Simulation summary

## hexagonal YNi$_{2}$Mg$_{3}$ intermetallic in P6/mmm
HSE03 results
near-Fermi-level density of states (DOS, window half-width ≈ 0.2 eV): 0.517 states/eV per atom